Computed values

| formula | symmetry | system | method | grain-interior phonon thermal conductivity parallel to a at 100 nm grain size [W/m-K] | lattice contribution to the thermal conductivity along b within one grain of size 100 nm [W/m-K] | phonon thermal conductivity in the c direction inside one 100 nm grain [W/m-K] |
|---|---|---|---|---|---|---|
| LiScO2 | I41/amd | at 300 K | r²SCAN | 4.0 | 4.0 | 3.6 |